{"compound": "hexagonal close-packed yttrium", "system": "+0.75% uniaxial strain along [11-20]", "method": "PET-OMat-S (machine-learned potential)", "E_strained − E_unstrained [meV/atom]": 0.302, "uniaxial stress σ (positive in tension) [GPa]": 0.367}